Calculated properties

DFT (PBEsol) gives rhombohedral Mg2Zn5S4Se3 (space group No. 160) an enthalpy of formation of -0.9 eV atom⁻¹. DFT (PBEsol) gives thortveitite-type scandium pyrosilicate an enthalpy of formation of -3.2 eV atom⁻¹. DFT-LDA predicts that rhombohedral SrBi2S4 (space group No. 160) (R3m order with 10% unlike pairs) (remark: doubtful: it includes the strain energy of another functional's geometry) has an enthalpy of formation of -1.0 eV atom⁻¹. rMS-RPBEl gives Sc3Pd2Ga4 (space group P-6) an enthalpy of formation of -0.8 eV atom⁻¹. HSE06+D3(BJ) gives Y4Bi2Se9 (space group P-1) (remark: doubtful: it includes the strain energy of another functional's geometry) an enthalpy of formation of -1.6 eV atom⁻¹. AM05 predicts that tetragonal MgSc2Ni (space group No. 123) (remark: doubtful: it includes the strain energy of another functional's geometry) has an enthalpy of formation of -0.2 eV atom⁻¹. HSE06+D3(BJ) gives triclinic C12H10Cl2ZnN2O4 (space group No. 2) an enthalpy of formation of -0.4 eV atom⁻¹. PET-MAD-S 1.6+D3(BJ) (machine-learned potential) gives 36H-SiC (space group P3m1) an enthalpy of formation of -0.4 eV atom⁻¹. Experiment gives SiC (cubic, beta, F-43m) a formation enthalpy of -65.3 kJ/mol (298.15 K).